Calculated properties

We ran r²SCAN on HfVCr4 in F-43m and found that its reflectivity (450 nm) is 64 %, its reflectivity (550 nm) is 67 %, its reflectivity (633 nm) is 68 % and its reflectivity (650 nm) is 68 %. When CaCu2BS4 in I-42m is calculated with r²SCAN, the reflectivity (450 nm) is 18 %, the reflectivity (550 nm) is 14 %, the reflectivity (633 nm) is 13 % and the reflectivity (650 nm) is 13 %.